DFT results

Formula & Space group & Functional & Result \\
\hline
tetragonal Ga1 Pt5 Sn1 & P4/mmm, tetragonal & r2SCAN meta-GGA & n(Sn 5s) per atom summed over filled states 1.4; Sn 5s-band center vs. E$_F$ (occupied states) -8.08 eV; n(Sn 5p) per atom summed over filled states 2.7; Sn 5p-band center vs. E$_F$ (occupied states) -3.70 eV \\
monoclinic C$_6$H$_{16}$I$_2$N$_2$Pt & C2/c, monoclinic & r2SCAN+rVV10 & n(C 2p) per atom summed over filled states 3.0; DOS-weighted average of E − E$_{VBM}$ over occupied C 2p states -5.74 eV; n(I 5p) per atom summed over filled states 5.4; DOS-weighted average of E − E$_{VBM}$ over occupied I 5p states -1.24 eV \\
Ba2CePuO6 & P21/c & r2SCAN+U & local magnetic moment on Ce 0.03 Bohr magnetons; local magnetic moment on Pu 3.55 Bohr magnetons \\
hexagonal Co1 La2 Si3 & P6/mmm, hexagonal & r2SCAN meta-GGA & mean Bader effective charge Q$_B$ of La 1.47 e; mean Bader effective charge Q$_B$ of Co -0.69 e; mean Bader effective charge Q$_B$ of Si -0.75 e \\